With HSE12, we obtain for Hf3Ti2In3 (space group P63/mcm) a density of states N(E) averaged over approximately EF ± 0.4 eV of 0.640 states/eV per atom.
Calculations on VSnO4 (space group Cmmm) with r2SCAN yield a θD from the mean sound velocity of 665.0 K.
Calculations on Sb substituting for Mo in D019 MoCo3 (space group P63/mmc) (1 in 6) with vdW-DF-C09 yield a density of states N(E) averaged over approximately EF ± 0.4 eV of 1.044 states/eV per atom, a spin polarization near EF of -2.21 %, a net spin magnetization integrated over the cell of 3.037 μ_B and a highest spin moment of any atom of 0.238 μ_B.
Calculations on MoP2 (space group Cmc21) with PBEsol+SOC yield a density of states N(E) averaged over approximately EF ± 0.4 eV of 0.189 states/eV per atom.
With r2SCAN+SOC, we obtain for the neutral point defect V_{Ru} (4-fold site) in Lu4Ru7Ge6 (space group Im-3m) (34-atom host supercell, chemical potentials taken from the elemental phases) (remark: doubtful: it includes the strain energy of another functional's geometry) a defect formation enthalpy ΔHf of 1.49 eV.
Calculations on GdZnPO (11-20) (space group R-3m) (5.8 Å thick) with PBEsol yield an electron affinity of 3.22 eV.
With r2SCAN+D3(BJ)-ATM, we obtain for the neutral point defect V_{Nb} in Nb2CuC MAX phase (32-atom host supercell, chemical potentials taken from the elemental phases) a defect formation enthalpy ΔHf of 3.61 eV.
With WC, we obtain for Ca2HfZr3Ir4 (space group C222) a computed VBM–CBM gap of 0.00 eV.
With HISS, we obtain for the point defect O_{F} (site 1 of 2) in Rb3SbF6 (space group R3) (on 1 of 24 sublattice sites) (remark: doubtful: differences from other cells or methods may come from unequal k-meshes, smearings or other settings) a highest spin moment of any atom of 0.175 μ_B.
With HSE06, we obtain for the point defect Pb_{Si} in wurtz-stannite MgCu2SiSe4 (on 1 of 4 sublattice sites) an a-axis length of 8.059 Å, a lattice parameter b of 6.912 Å, a cell parameter along the c axis of 6.596 Å, an average bond length at the dopant site (4 nearest neighbors) of 2.628 Å and a relative change in volume per atom of 2.975 %.
With r2SCAN, we obtain for As substituting for Si in HfNi2Si2 (space group I4/mmm) (1 in 18) an energy of substitution of 0.61 eV.
With PBEsol, we obtain for TbHg (110) (space group Pm-3m) (5.2 Å thick) a computed VBM–CBM gap of 0.00 eV.
With PBEsol, we obtain for a neutral Mg interstitial in Mg6NiO8 (space group Fm-3m) (30-atom cell, from the pure elements) a defect formation enthalpy ΔHf of -3.76 eV.
Calculations on the point defect P_{O} (site 2 of 2) in beta-BeH2O2 (on 1 of 16 sublattice sites) with r2SCAN+D3(BJ)-ATM yield a net spin magnetization integrated over the cell of 1 μ_B.
Calculations on the (100) surface of YPdAs (space group Pnma) (3.5 Å film) with r2SCAN+D3(BJ)-ATM (remark: doubtful: the gap is so narrow that the bands may be crossed or inverted) yield a computed minimum direct energy gap of 0.097 eV.
With PBEsol, we obtain for a (110)-oriented film of MgTaPt2 (~12 Å thick, outermost Mg replaced by In) (remark: doubtful) a density of states N(E) averaged over approximately EF ± 0.2 eV of 0.489 states/eV per atom.